Calculated properties

GeSiC<sub>2</sub> (Pmc2<sub>1</sub>) was studied in an optimally tuned hybrid with spin-orbit coupling, where its computed bandgap energy equals 3.3 eV.